Simulation summary

Compound & Symmetry & System & observed & Method & Remark & Result \\
\hline
TaEu$_2$PrO$_6$ & P2$_1$/c & - & - & HSE06 & 4f moments left out & largest atomic moment 6.76 μB; magnetisation 0.00 T; lead of parallel spins over the best other order -1 meV per magnetic atom \\
Ag2AlBO4 & I-4 & - & - & r2SCAN & - & bulk modulus 159 GPa \\
chalcopyrite-type NaPN$_2$ & - & - & - & r2SCAN+rVV10 & - & theoretical band gap 5.3 eV \\
rhombohedral intermetallic Y$_{3}$MnNi$_{8}$ & R3m & (01$\bar{1}$2) face & - & r2SCAN & - & surface energy 1.8 J/m² \\
alpha-PbO2-type SnO$_2$ & - & - & - & r2SCAN with independent particles and G0W0's gap, at 589 nm & - & birefringence at 589 nm, if that lies below the direct gap 0.034; refractive index at 589 nm, if that lies below the direct gap 1.96 \\
MgGaSiAs3 & C2221 & - & - & HSE06 & - & theoretical band gap 1.7 eV \\
CaScAuB$_3$C$_3$Bi & R3 & - & - & r2SCANh & - & volume 16 Å³ per atom \\
CO$_2$ & R$\bar{3}$m & - & CO2 (I, Pa-3): bulk modulus 6.1 GPa & r2SCAN+rVV10 & - & bulk modulus 11 GPa \\
ordered BeTe$_{0.5}$Se$_{0.5}$ & I$\bar{4}$2d & temperature: 300 & - & r2SCAN+rVV10 & - & lattice thermal conductivity along c at 300 K by the Boltzmann equation in r2SCAN 44.70 W/(m K) \\
Ge$_3$W$_4$S$_{11}$ & P$\bar{3}$ & start: r²SCAN, carriers: holes & - & G₀W₀@r2SCAN, with spin-orbit coupling where it matters, averaged at 300 K, over all directions & - & mean hole mass by G0W0 0.82 mₑ \\
Pt$_3$Li$_2$ & R$\bar{3}$m & - & - & r2SCAN & - & density 14.17 g/cm³; energy above competing phases 72 meV/atom; cohesive energy 4.55 eV/atom; states at Fermi level 0.31 per eV per atom \\
alpha-MgH$_2$ & P4$_2$/mnm & temperature: 300, bands: hse06, carriers: electrons, doping: 19 & - & derived from HSE06 and from r2SCAN's bands fitted to HSE06's (with spin-orbit coupling) & - & theoretical band gap with spin-orbit coupling 4.85 eV \\